Compound, Symmetry, System, Method, Remark, Result
reaction MoCp(CO)2* → Mo(CO)2* + (Cp)* on Mo(321), -, -, harmonic transition-state theory on optB88-vdW//rev-vdW-DF2, "the same calculation in rev-vdW-DF2 missed its lab check on barriers; the saddle has no imaginary mode on a rigid slab; the barrier may be too low, as DFT didn't follow the whole path; the saddle is mainly another motion than the bond's breaking", "log₁₀ of the forward rate constant kf (s⁻¹) at 200 °C 10.0; log₁₀ of the forward rate constant kf (s⁻¹) at 300 °C 10.5; log₁₀ of the forward rate constant kf (s⁻¹) at 400 °C 10.9; log10 of the site-normalized backward rate constant in s⁻¹ at unit coverages, 300 °C 5.7"
bare W(110) slab, -, "C atom (bonded to 2 C and N, and to W of the surface) of intact adsorbed aniline, areal coverage of 0.88 per square nanometer", RPBE ΔSCF on r²SCAN+rVV10 geometries, "its lab check passed, but had no case like this", "C 1s binding energy (referenced to the Fermi level, calibrated to one measured line) 285.78 eV"
Nb₇P₄, C2/m, r2SCAN-optimized geometry with lattice parameters b < c < a, LAK + Boltzmann transport with a constant relaxation time, the same calculation in r2SCAN missed its lab check on Hall coefficients for a constant mean free path, "ordinary Hall effect (OHE) coefficient averaged over orientations at 295 K (weak field, negative for electrons) -4.32 ×10⁻¹⁰ m³/C"
NbPd2, Immm, "r2SCAN structure, axes a < b < c", LAK + Boltzmann transport with a constant mean free path, not checked against measurements, "relative resistivity change in a transverse magnetic field (orbital effect, averaged over three axes, B times mean free path of 100 T nm) 0.44 %; relative resistivity change in a transverse magnetic field (orbital effect, averaged over three axes, B times mean free path of 1000 T nm) 16 %; orbital contribution to the longitudinal magnetoresistance at Bλ = 100 T nm, averaged over x, y and z 0.37 %; orbital contribution to the longitudinal magnetoresistance at Bλ = 1000 T nm, averaged over x, y and z 11 %"
aqueous [Mn(C3H4N2)(H2O)5]²⁺, -, "octahedral, sextet, ligand bound by 1 ring N, protonated at ring N; ligand, in any protonation state: imidazole", B3LYP-D4/C-PCM with no outer waters, -, largest harmonic vibrational wave number ν̃ 3834 1/cm
gaseous InMe(PH3), -, name: methyl(phosphine)indium, CCSD(T)//ωB97X-D3(BJ), not checked against measurements; more diffuse functions might bind the anion more, adiabatic electron affinity 0.06 eV; anion VDE 0.13 eV
MgO, Fm-3m, "recoil event initiated on the magnesium sublattice, primary knock-on atom with 6 bonds to O, directed along [0.39 -0.47 -1], 32° from head-on with a bonded neighbor, aimed 1.1 Å wide of the O atom 1.8 Å ahead, 184-atom system at 0 K", r²SCAN molecular dynamics, this method missed its lab check in oxides; from the kinematics of one head-on collision with a free atom, threshold H ion energy for any lasting displacement damage 386 eV; threshold He ion energy for any lasting displacement damage 121 eV; threshold B ion energy for any lasting displacement damage 69.2 eV; threshold F ion energy for any lasting displacement damage 59.9 eV; threshold Ar ion energy for any lasting displacement damage 62.7 eV; threshold As ion energy for any lasting displacement damage 79.8 eV
additional Cl atom in a-Ta₄N₅, -, "in one cell, at the highest saddle of the easiest endless path, with nearby atoms Ta 2.36, N 2.38, N 2.43, N 2.52, N 2.52, Ta 2.58, Ta 2.63, Ta 2.99 Å away", DFT-r2SCAN, a learned potential made the glass, Bader atomic charge q(Cl) -0.63 e; approximate partial molar volume of chlorine (per atom) 13.9 Å3; maximum host-atom displacement (N atom) 0.78 Å
the gas-phase ligand exchange MoCl5 + Si2H6 → MoHCl4 + SiH3SiH2Cl, -, -, ωB97X-D3(BJ), -, "ΔS‡(298 K, 1 bar) relative to separated reactants on the doublet surface -169.5 J/(mol K); zero-point energy correction to the activation enthalpy from separated reactants (doublet pathway) 7.0 kJ mol⁻¹"
"In-Ga-Zn oxide (amorphous, 10:1:1 metal atomic ratio)", -, "O atom (bonded to 3 In and 1 Zn; 3.51 Å from the defect) at an O vacancy holding one H (charge -1; as H on metal; the missing O was bonded to 4 In; nearest metals In at 1.7 Å, In at 1.9 Å, In at 2.2 Å, In at 3.1 Å and In at 3.7 Å)", HSE06 on r²SCAN geometries, "such values missed their lab check; a learned potential made the glass; it may ionize in a larger cell; metals trap two of the electrons, and in HSE06 such forms are almost never as stable as charge +1", ¹⁷O quadrupole coupling constant (C_Q) 3.44 MHz
gas-phase reaction GaH2(OMe) → GaH(OMe) + H, -, -, PBE0-D3(BJ), -, initial-state Ga-H bond length for the ligand that is lost 1.549 Å; total Wiberg-Mayer bond index to the leaving ligand 0.91; relaxed stretching force constant of the bond being broken 231 N/m; net charge on the dissociating ligand in the undissociated reactant from Bader analysis -0.37 e; ΔE_elec for dissociation into unrelaxed fragments 336 kJ mol⁻¹
C15 Al₂Sc, Fd-3m, "Fuchs–Sondheimer p = 0, no grain-boundary scattering, averaged over orientations", PBEsol + a Boltzmann size-effect model, not checked against measurements; its bulk resistivity comes from a calculation that missed its lab check, electrical resistivity at T = 295 K for a square cross-section interconnect line with 5 nm width 46.2 μΩ·cm; electrical resistivity at T = 295 K for a square cross-section interconnect line with 10 nm width 32.0 μΩ·cm; electrical resistivity at T = 295 K for a square cross-section interconnect line with 20 nm width 24.9 μΩ·cm; electrical resistivity at T = 295 K for a square cross-section interconnect line with 50 nm width 20.9 μΩ·cm
"polar o-phase HfO₂ with Zr replacing 50% of the cations plane by plane, in adjacent cation planes normal to its a axis", -, unstrained Hf₁₆Zr₁₆O₆₄ supercell, DFT-PBEsol, not checked against measurements, "Hill average of the bulk modulus, KH 215 GPa; polycrystalline shear modulus in the Hill approximation 109 GPa"
Si, -, "substitutional Ta impurity (Ta(Si)), most stable configuration of each charge state", DFT-r2SCAN, -, "relaxation volume in charge state -1 with the Fermi level at the valence band maximum 9.1 Å3; Ω_rel for q = -1 with EF at the conduction-band minimum 12.0 Å3; dE_f/dε_∥ ((001) biaxial strain, tension positive, charge state -1, EF = E_VBM) -70 meV/%; rate of change of formation energy with axial tensile strain, stress applied along [110] only, charge -1, electron chemical potential at the valence band maximum -33 meV/%"
"aqueous conversion of [Ge(C2H3O2)(C2H4O2)(OH)3] (trigonal bipyramidal, singlet, ligand bound by 2 carboxyl O, protonated at carboxyl O) to [Ge(C2H3O2)2(OH)2(H2O)2] (octahedral, singlet, ligand bound by 2 carboxyl O)", -, "balanced by liquid water; ligand, in any protonation state: acetate", r²SCAN-D4/SMD//B3LYP-D4 with no outer waters, not checked against measurements, standard-state Gibbs free energy change (25 °C) 21.3 kJ mol⁻¹
gas-phase protolysis Ir(EtCp)(chd) + CH3OH → Ir(CH3O)(chd) + EtCpH, -, "EtCpH: 1-ethylcyclopentadiene, chd: 1,3-cyclohexadiene", r²SCAN-D4//ωB97X-D3(BJ), the same calculation in ωB97M-V missed its lab check on transition metals' reaction enthalpies, enthalpy of reaction at 298 K 149.7 kJ mol⁻¹
"AlHCl adsorbate on Al₃Ti(110), Al-terminated", -, -, rev-vdW-DF2, this method missed its lab check, formation energy relative to Al(s) and HCl(g) -1.88 eV
"HNEtMe adsorbed on hydroxylated monoclinic HfO2(-111), with 2.3 terminal OH and 2.3 bridging OH per nm²", -, molecularly adsorbed at 0.76 per nm², r²SCAN+rVV10, -, "surface distortion energy 0.29 eV; adsorbate deformation energy 0.11 eV; adsorbate-slab interaction energy, excluding deformation energies -1.94 eV; adsorption energy contribution from nonlocal vdW correlation -0.41 eV"
a-Si₃N₄, -, "reaction Si-N + H2S → Si-SH + H-N of one molecule with one Si-N bond, site-averaged over 3 representative bonds", r²SCAN+rVV10, "barely checked against measurements; a learned potential made the glass; probably about 0.2 eV too low, to judge by coupled cluster on molecules; many such bonds gave no path; at some sites the attacked bond doesn't fully break; at some sites the search may have missed a lower form; at some sites a higher saddle may lie on the way; at some sites it includes the molecule's move from another atom, where it may react more easily", ΔE‡ relative to the molecule's lowest minimum beside the bond 0.89 eV
an O vacancy near the interface of Al2O3 on GaN(0001), -, "1.1 Å into the amorphous Al2O3 from interface 1, the Ga face, (0001), of GaN against Al2O3, at a site bonded to 2 Al + 1 Ga", DFT-r2SCAN, one site in one model; shallow levels aren't counted; includes a wider rearrangement of the stack; a lower structure may be missing, stable charge state at the VBM of GaN 2 e; charge state with the lowest formation energy for EF at the CBM of GaN 0.00 e
gaseous CoBr(CO)2, -, name: bromodicarbonylcobalt, binary-encounter-Bethe (BEB) theory on Hartree-Fock orbitals with an ωB97M-V threshold, not checked against measurements; Hartree-Fock's electronic state may differ from DFT's, Maxwellian electron-impact ionization rate coefficient at Te = 2 eV 3.5e-16 m³/s; Maxwellian electron-impact ionization rate coefficient at Te = 3 eV 2.6e-15 m³/s; Maxwellian electron-impact ionization rate coefficient at Te = 5 eV 1.6e-14 m³/s; Maxwellian electron-impact ionization rate coefficient at Te = 10 eV 7.7e-14 m³/s
GaN, -, "Sb replacing Ga (Sb(Ga)), direction-averaged, q = +2, n_def = 1e20 cm⁻³, carrier-phonon scattering not included", HSE06 (partly with r²SCAN force constants) + T-matrix and Boltzmann transport, the same calculation in r2SCAN missed its lab check on dopants that give free carriers; the defect's scattering is probably a little low, lattice thermal conductivity at 300 K with a boundary scattering length of 20 nm 17.4 W/(m K); lattice thermal conductivity at 300 K with a boundary scattering length of 100 nm 40.9 W/(m K); lattice thermal conductivity at 300 K with a boundary scattering length of 1000 nm 84.8 W/(m K)
amorphous InGaZnO₄, -, "In atom (bonded to 5 O; 3.46 Å from the defect) at interstitial H (charge +1; as a hydroxyl; nearest metals Ga at 2.4 Å, Zn at 2.5 Å, In at 2.7 Å, Ga at 2.8 Å and In at 3.1 Å)", DFT-r2SCAN, "not checked against measurements; a learned potential made the glass; without the cell's charged background, about 0.2 eV higher per unit of positive charge; with the core hole its sign may differ", initial-state indium 1s core-electron binding energy minus its mean value in the film without defects 0.25 eV; initial-state In 1s core-level binding energy shift relative to the same atom in the defect-free structure 0.01 eV
amorphous In-Ga-Zn oxide (In:Ga:Zn = 2:2:1), -, "O atom (bonded to 2 In and 2 Ga; 3.51 Å from the defect) at interstitial H (charge +1; as a hydroxyl; nearest metals Ga at 2.4 Å, Ga at 2.4 Å, In at 2.9 Å, In at 3.1 Å and Ga at 3.1 Å)", DFT-r2SCAN, "not checked against measurements; a learned potential made the glass; without the cell's charged background, about 0.2 eV higher per unit of positive charge; with the core hole its sign may differ", initial-state oxygen 1s core-electron binding energy minus its mean value in the film without defects 0.66 eV; initial-state O 1s core-level binding energy shift relative to the same atom in the defect-free structure 0.50 eV